First-principles data

| Compound | Case | Method | Remark | Result |
|---|---|---|---|---|
| thermal ALD of Mo on Mo(110) using MoOCl3 and SiH4 | doses: 10 Pa for 2 s then 100 Pa for 10 s, with 5 s purges | a mean-field microkinetic model on r2SCAN+rVV10//rev-vdW-DF2 (worse than guessing on published processes) | this model missed its lab check; some by-products' volatility is assumed; saturation is unsure, as dense layers rebuild the surface; no growth of Mo, with solid Si favoured; that may be false, as this functional puts deposition too far uphill | net number of Mo atoms deposited per unit area per cycle at 100 °C 0.00 atoms/nm²; net number of Mo atoms deposited per unit area per cycle at 200 °C 0.00 atoms/nm²; net number of Mo atoms deposited per unit area per cycle at 300 °C 0.00 atoms/nm²; net number of Mo atoms deposited per unit area per cycle at 400 °C 0.00 atoms/nm² |
| thermal ALD of MoSi2 on Si-terminated tetragonal MoSi2(112) from Mo((CH3)3CN)2(N(CH3)2)2, then SiH3CH3 | doses: 10 Pa for 2 s then 100 Pa for 10 s, with 5 s purges | a mean-field microkinetic model on r2SCAN+rVV10//rev-vdW-DF2 (worse than guessing on published processes) | this model missed its lab check; growth from the precursor alone may be false; the model has no sink for the precursor's carbon, so any that stays limits growth; saturation is unsure, as dense layers rebuild the surface; no growth of MoSi2, with solid Si3N4 favoured; that may be false, as this functional puts deposition too far uphill; not yet steady | net number of Mo atoms deposited per unit area per cycle at 200 °C 0.021 atoms/nm²; net number of Si atoms deposited per unit area per cycle at 200 °C 0.043 atoms/nm² |